{"formula": "unpassivated Si(111) surface in the 2×2 adatom–rest-atom structure", "case": "S atom (in C2H5S; bonded to C, and to Si of the surface) of reacted EtSH (split into C2H5S (on Si) and H (on Si)), θ = 0.65 nm⁻²", "xc": "r²SCAN+rVV10", "remark": "the real surface's full reconstruction is left out; other products may be lower", "bond distance R(S–C) [angstrom]": 1.84, "S–Si bond length to the surface [angstrom]": 2.13, "z − z(top heavy atom of the adsorbate-free surface) [angstrom]": 2.4}